DFT results

r2SCAN predicts that the (110) surface of NbRh4Al5 (space group P4/mmm) (4.2 Å film) (remark: doubtful: the k-mesh, or the interpolation on it, may be too coarse) has a vacuum work function of 4.6 eV.